According to r2SCAN+rVV10, a tetragonal BaTiO₃(001) thin film (space group P4mm) with platinum (001) top and bottom electrodes shorted together (17 cation planes, TiO₂-terminated, fcc Pt strained to the film, abrupt single-domain model, Al in place of all the outermost cations at the top interface, polarized toward the top interface, planes counted from the interface the polarization points away from) (remark: not checked against measurements) has an out-of-plane polar displacement of cations relative to anions in cation layer 13 of 0.11 Å, an out-of-plane polar displacement of cations relative to anions in cation layer 14 of 0.09 Å, an out-of-plane polar displacement of cations relative to anions in cation layer 15 of 0.10 Å, an out-of-plane polar displacement of cations relative to anions in cation layer 16 of 0.10 Å and an out-of-plane polar displacement of cations relative to anions in cation layer 17 of -0.07 Å.